Task: estimate the optB88-vdW result for NbMoSe2Te2 (P-6m2) (ε_biax = +1% in the (0001) plane).
Answer: electronic density of states near the Fermi level (within about 0.2 eV) 0.658 states/eV per atom, strain energy 2.364 meV/atom and mean in-plane stress (negative in compression) 1.470 GPa

Task: estimate the LDA result for LiAgCuSe2 (C2/m).
Answer: electronic density of states near the Fermi level (within about 0.2 eV) 0.318 states/eV per atom

Task: estimate the LDA result for Mn2NiHgAl4 (Pmmm) (using the Mn2NiZnAl4 cell parameters).
Answer: electronic density of states near the Fermi level (within about 0.2 eV) 0.532 states/eV per atom, spin polarization P close to the Fermi level -19.68 % and maximum local spin moment 2.493 μB

Task: estimate the PBEsol result for CuGaO2 (P3m1).
Answer: electronic density of states near the Fermi level (within about 0.2 eV) 0.410 states/eV per atom, average Fermi velocity 1.353 10⁵ m/s, spin polarization P close to the Fermi level -16.97 % and maximum local spin moment 0.097 μB

Task: estimate the r2SCAN+rVV10 result for Fe2PtNi (Cmmm).
Answer: electronic density of states near the Fermi level (within about 0.2 eV) 0.580 states/eV per atom, average Fermi velocity 4.907 10⁵ m/s, spin polarization P close to the Fermi level -51.70 % and maximum local spin moment 3.022 μB

Task: estimate the LDA result for TiWS3Se (P3m1) (ε_biax = -0.75% in the (0001) plane).
Answer: electronic density of states near the Fermi level (within about 0.2 eV) 0.270 states/eV per atom

Q: What does PBE give for TaSiC2 (P3m1)?
A: The electronic density of states near the Fermi level (within about 0.2 eV) is 0.487 states/eV per atom and the average Fermi velocity is 3.292 10⁵ m/s.

Q: What does PBEsol give for RhAuCd4 (I422) (remark: doubtful: the k-mesh, or the interpolation on it, may be too coarse)?
A: The electronic density of states near the Fermi level (within about 0.2 eV) is 0.222 states/eV per atom.

Task: estimate the WC result for HfTiSi2 (Pmn21) (+2% axial strain in the [100] direction).
Answer: electronic density of states near the Fermi level (within about 0.2 eV) 0.264 states/eV per atom

Task: estimate the PBE result for ZrTiSiGe (Pmmm) (+3% axial strain along [001] at fixed cross-section).
Answer: electronic density of states near the Fermi level (within about 0.2 eV) 0.532 states/eV per atom, average Fermi velocity 3.482 10⁵ m/s, strain energy 5.000 meV/atom and σ_uniaxial (tensile > 0) 3.084 GPa

Task: estimate the rev-vdW-DF2 result for NiSe (P4/nmm) (using the CuSe cell parameters).
Answer: electronic density of states near the Fermi level (within about 0.2 eV) 1.439 states/eV per atom and average Fermi velocity 2.711 10⁵ m/s

Q: What does r2SCAN give for Nb3Co3SnGeSi2 (Pm) (+1% uniaxial strain along [100]) (remark: doubtful: the cells may differ in a second way, such as a distortion that only some of them made, so their differences needn't come from the stated change)?
A: The electronic density of states near the Fermi level (within about 0.2 eV) is 0.805 states/eV per atom, the strain energy is -0.584 meV/atom and the σ_uniaxial (tensile > 0) is 0.154 GPa.